{"compound": "ScNi4Ag", "space_group": "F-43m, No. 216", "method": "r²SCAN", "scandium 3d occupation number per atom": 2.0, "centre of gravity of the occupied Sc 3d states with respect to the Fermi energy [eV]": -2.29, "nickel 3d occupation number per atom": 8.9, "centre of gravity of the occupied Ni 3d states with respect to the Fermi energy [eV]": -1.84, "silver 4d occupation number per atom": 9.8, "centre of gravity of the occupied Ag 4d states with respect to the Fermi energy [eV]": -5.05}